Computed values

Formula	Symmetry	Theory	Result	measured
Ca2NpF8	I4/mmm	r2SCAN	m(Np) 2.64 Bohr magnetons	-
CsPuSnI6	P312	r2SCAN+rVV10	m(Pu) 4.93 Bohr magnetons	-
V2CrNi	P4/mmm	r2SCAN	m(V) 1.26 Bohr magnetons; m(Cr) -1.60 Bohr magnetons; m(Ni) 0.56 Bohr magnetons	-
Y5In2Bi	I4/mcm	r2SCAN	m(Bi) -0.05 Bohr magnetons	-
MoFe2Pt9	P4/mmm	r2SCAN	m(Mo) 0.63 Bohr magnetons	-
Ca3Y	P4/nmm	r2SCAN	m(Y) 0.22 Bohr magnetons	-
CsLiNbF6	P312	r2SCAN	m(Nb) 0.50 Bohr magnetons	-
UPuFeRu	F-43m	r2SCAN	m(U) 0.96 Bohr magnetons; m(Pu) 4.42 Bohr magnetons; m(Fe) -2.83 Bohr magnetons; m(Ru) -0.62 Bohr magnetons	-
NaNpCl5	C2/c	r2SCAN+U	m(Np) 2.86 Bohr magnetons	-
Na2TlMoF6	P2_1/c	r2SCAN+U	m(Mo) 1.72 Bohr magnetons	-
FeNi3	Pnma	r2SCAN	m(Fe) 3.04 Bohr magnetons	FeNi3 (Cu3Au type, Pm-3m): ordered moment 2.99 μB (for Fe, ordered state)
CrNi2Pd6	Fmmm	r2SCAN	m(Cr) 3.05 Bohr magnetons; m(Ni) -0.96 Bohr magnetons	-
Sr2NiPaO6	C2/m	r2SCAN+U	m(Ni) 1.03 Bohr magnetons	-
La2MnAgAs2O2	P-4m2	r2SCAN	m(Mn) 4.02 Bohr magnetons; m(As) -0.11 Bohr magnetons	-
Cs2EuCl4	I4/mmm	r2SCAN+rVV10	m(Eu) 6.83 Bohr magnetons	-
Mn2Ni9In	P4/mmm	r2SCAN	m(Mn) 3.54 Bohr magnetons; m(In) -0.03 Bohr magnetons	-
CuMg30MnO32	P4/mmm	r2SCAN+U	m(Cu) -0.66 Bohr magnetons; m(Mn) 4.18 Bohr magnetons	-
Ca2YWO6	P2_1/c	r2SCAN+U	m(W) 0.44 Bohr magnetons	-
Zr3TaPd12	P4/mmm	r2SCAN	m(Ta) 0.31 Bohr magnetons	-
KCaCu2Cl6	P-1	r2SCAN+U+rVV10	m(Cu) 0.33 Bohr magnetons	-
Mn2Ti3W(PO4)6	R3	r2SCAN+U	m(W) 1.45 Bohr magnetons	-
K2Ba2NpO6	C2/m	r2SCAN+U	m(Np) 1.07 Bohr magnetons	-
YCu3Ni4O12	Im-3	r2SCAN+U	m(Cu) 0.13 Bohr magnetons; m(Ni) 1.12 Bohr magnetons; m(O) -0.08 Bohr magnetons	-
K2CoBr6	R-3m	r2SCAN+U+rVV10	m(Co) 2.08 Bohr magnetons; m(Br) -0.13 Bohr magnetons	-
Eu3ReO6	P21/c	r2SCAN	m(Re) 1.08 Bohr magnetons	-
Na2UNp2Se6	C2/m	r2SCAN+rVV10	m(U) 2.16 Bohr magnetons; m(Np) 3.65 Bohr magnetons	-
HfTaV4	F-43m	r2SCAN	m(Hf) 0.09 Bohr magnetons; m(V) 0.30 Bohr magnetons	-
BaMn3Cr4O12	Im-3	r2SCAN+U	m(Mn) 3.43 Bohr magnetons; m(Cr) 2.33 Bohr magnetons	-
KPu2S3	P63/mmc	r2SCAN+rVV10	m(Pu) 4.91 Bohr magnetons	-
barium cerium niobate	I4/m	r2SCAN+U	m(Ce) 0.93 Bohr magnetons	-
ZrCo2GaAl4	I4/mmm	r2SCAN	m(Co) 0.26 Bohr magnetons	-
Ba3ZrRu2O9	P63/mmc	r2SCAN	m(Ru) 0.52 Bohr magnetons	-